Simulation summary

HSE12s gives Hf2Sn2Te5S3 in P1 (remark: doubtful: it includes the strain energy of another functional's geometry) an alloy formation enthalpy from the C2/m parent compounds HfSnS4 and HfSnTe4 of 3.413 meV atom⁻¹.